the reaction MoH2Cp2* + O* → MoH2(Cp)* + cyclo[CH(O)CHCHCHCH]* on Mo(111) was studied in r2SCAN+rVV10//rev-vdW-DF2 (remark: the same calculation in rev-vdW-DF2 missed its lab check; an adsorbate's ring lies on the surface, and has nearly left its metal; the barrier may be far too high, as the path may not begin at the reactant's lowest pose; DFT didn't follow the whole path), where its activation barrier from reactants adsorbed at infinite separation equals 2.41 eV.